| Compound | Symmetry | System | Method | Remark | Result |
|---|---|---|---|---|---|
| Ag replacing one Pd atom in isolated 1L pentagonal PdSe₂ | - | - | r2SCAN+rVV10 | such values missed their lab check | trap level E_t − E_v (+/0) 0.16 eV; trap depth E_c − E_t (+/0) 1.45 eV; defect level ε(+1/0) with respect to the vacuum level -5.46 eV; trap level E_t − E_v (0/-) 1.48 eV; trap depth E_c − E_t (0/-) 0.13 eV; defect level ε(0/-1) with respect to the vacuum level -4.14 eV |
| tetragonal perovskite PTO | - | P replacing Ti | DD-RSH-CAM | this method missed its lab check | trap level E_t − E_v (+/0) 2.72 eV; trap depth E_c − E_t (+/0) 1.16 eV; trap level E_t − E_v (0/-) 3.58 eV; trap depth E_c − E_t (0/-) 0.30 eV |
| 3C-SiC | F-43m | Mg on C's site | G0W0 from r2SCAN + r2SCAN relaxation energies | an unsure finite-size correction; not converged with the cell's size; not checked against measurements | trap level E_t − E_v (4+/3+) 0.71 eV |
| monoclinic hafnia | P2₁/c, no. 14 | complex of Al replacing Hf and Li at an interstitial site, ground-state structure at each charge state q | DD-r2SCAN | not checked against measurements | trap level E_t − E_v (+/0) 1.04 eV; pressure coefficient of ε(+1/0) − E_V -6 meV/GPa; d[E_C − ε(+1/0)]/dP 13 meV/GPa |
| GaAl₇N₈ | Cm, no. 8 | W at an interstitial site, ordered alloy | G0W0 from r2SCAN + r2SCAN relaxation energies | a lower state may be missing; spin-orbit coupling matters here, and is left out; less sure for a partly filled d or f shell; the host's gap may be too narrow; not converged with the cell's size; not checked against measurements | trap level E_t − E_v (+/0) 4.02 eV |
| free-standing h-BN monolayer with an Pd adatom | - | - | r2SCAN+rVV10 | such values missed their lab check | trap level E_t − E_v (+/0) -0.09 eV; defect level ε(+1/0) with respect to the vacuum level -6.13 eV; trap level E_t − E_v (0/-) 4.39 eV; defect level ε(0/-1) with respect to the vacuum level -1.65 eV |
| α-aluminum oxide | - | K replacing Al | DD-RSH-CAM | the host's gap may be too wide | trap level E_t − E_v (3+/2+) 1.27 eV; trap depth E_c − E_t (3+/2+) 8.71 eV; trap level E_t − E_v (2+/+) 1.72 eV; trap depth E_c − E_t (2+/+) 8.26 eV; trap level E_t − E_v (+/0) 2.59 eV; trap depth E_c − E_t (+/0) 7.39 eV |
| MgO | Fm-3m | interstitial Pt | G0W0 from r2SCAN + r2SCAN relaxation energies | a lower state may be missing; the guest may have taken a host atom's site; spin-orbit coupling matters here, and is left out; less sure for a partly filled d or f shell; an unsure finite-size correction; the host's gap may be too narrow; not converged with the cell's size; not checked against measurements | trap level E_t − E_v (4+/2+) 1.13 eV |
| an extra Ca atom in organosilicate glass (SiCOH) with one methyl group to three Si | - | mean over cells' lowest sites | DD-PBE0 on r2SCAN geometries | not checked against measurements; the glass is a bond-switching model | trap level E_t − E_v (2+/0) 6.24 eV |
| bixbyite lanthana | - | Ge replacing La, at the 8a Wyckoff position with 6 O nearest neighbours, average distance 2.45 Å | DD-RSH-CAM | r2SCAN misplaces the host's 4f levels; the host's gap may be too wide; this method missed its lab check | trap level E_t − E_v (+/-) 4.12 eV; trap depth E_c − E_t (+/-) 2.09 eV |
| 2H-MoS2 | P63/mmc | Ru on Mo's site | r2SCAN+rVV10 with HSE06 band edges | less sure for a partly filled d or f shell; a charge may not be stable | trap level E_t − E_v (2+/+) 0.02 eV; trap depth E_c − E_t (2+/+) 1.45 eV |
| PZT 50/50 | R3m, no. 160 | Si replacing Pb, at the 3a Wyckoff position with 9 O nearest neighbours, average distance 2.77 Å | r2SCAN with HSE06 band edges | the host's gap is unsure | trap level E_t − E_v (2+/0) 2.81 eV; trap depth E_c − E_t (2+/0) 1.07 eV |